First-principles data

1. VSn2S5Se in P3m1, trigonal: rVV10 N(E) within ~0.2 eV of EF 0.296 states/eV per atom, electron spin polarization in an energy window around EF 88.97 %, highest spin magnetic moment among all atomic sites 1.192 μ_B
2. Ge3P4 in P-43m, on the lattice of Si3P4: LDA N(E) within ~0.2 eV of EF 0.135 states/eV per atom